Calculated properties

Within r2SCAN, Sc6TeS4 (space group C2/m) (remark: doubtful: the cell and its end members may not have kept one structure) is found to have an energy of mixing from Sc6S5 and Sc6Te5 in the C2/m structure of 24.14 meV/atom.
Sc$_6$Te$_4$S (space group No. 12) was studied in r2SCAN (remark: doubtful: the cell and its end members may not have kept one structure), where its energy of mixing from Sc6S5 and Sc6Te5 in the C2/m structure equals -6.011 meV/atom.
Sc$_6$Te$_3$S$_2$ (space group No. 5) was studied in HSEsol+SOC (remark: doubtful: the cell and its end members may not have kept one structure), where its energy of mixing from Sc6S5 and Sc6Te5 in the C2/m structure equals 29.51 meV/atom.